Calculated properties

| crystal | space group | system | theory | remark | result |
|---|---|---|---|---|---|
| Ag3Sb | P-6m2 | biaxially strained by +1% in the (0001) plane | vdW-DF2 | doubtful | density of states within about 0.2 eV of the Fermi level 0.402 states/eV per atom; mean Fermi velocity 8.623 10⁵ m/s |
| ordered InP0.5As0.5 | P-4m2 | +1% strain applied along the [100] axis | PBE+D3(BJ) | - | energy relative to the unstrained cell 0.642 meV/atom; uniaxial stress, positive in tension 0.757 GPa |
| ordered Ba0.5Sr0.5TiO3 | Fm-3m | biaxially strained by +1.5% in the (001) plane | r²SCAN | - | energy relative to the unstrained cell 5.761 meV/atom; mean in-plane stress, positive in tension 5.118 GPa |
| GaV4S8 | F-43m | - | GGA-PBEsol | - | energy of formation -0.99 eV/atom |
| SnTaSr2O6 | P4/mmm | - | WC | - | density of states within about 0.2 eV of the Fermi level 0.120 states/eV per atom |
| ordered In0.5Al0.5N | P3m1 | biaxially strained by +1.5% in the (0001) plane | MACE-MPA-0 (machine-learned potential) | - | volume 13.5 Å³/atom |
| TaFeO4 | I4_1md | - | r²SCAN | - | calculated gap between filled and empty bands at the mesh's k-points, which can be wider than the band gap (0 if under 0.1 eV) 1.70 eV |
| Hf2CN | R-3m | - | GGA-PBE | doubtful | mean distance to the nearest neighbour 2.291 Å; lattice constant c 15.92 Å |
| Ga6AsN5 | P31m | biaxially strained by -1.2% in the (0001) plane | GGA-PBEsol | - | lattice constant a 5.673 Å; lattice constant c 5.425 Å; density 6.186 g/cm³; mean distance to the nearest neighbour 1.981 Å; shortest distance from Ga to its first shell of neighbours 1.920 Å; longest distance from Ga to its first shell of neighbours 2.016 Å |
| dhcp Al | - | under +2.25% shear between [1-100] and [11-20] | GGA-PBE | without LO-TO splitting | top optical phonon 314 cm-1 |
| NaYF4 | R-3m | +0.5% uniaxial strain along [0001] | GGA-PBE | - | energy relative to the unstrained cell -0.030 meV/atom; uniaxial stress, positive in tension 0.275 GPa |
| SnAuNi2 | F-43m | - | MACE-MPA-0 (machine-learned potential) | - | elastic constant C11 106.9 GPa; elastic constant C12 151.9 GPa; elastic constant C44 38.09 GPa |